## Ru2Pt in P-6m2
PET-OMat-S (machine-learned potential) results
lowest optical phonon frequency at Γ (imaginary shown as negative): 63.36 1/cm

## AuAg$_2$Sn in P3m1
r²SCAN results
lowest optical phonon frequency at Γ (imaginary shown as negative): 31.22 1/cm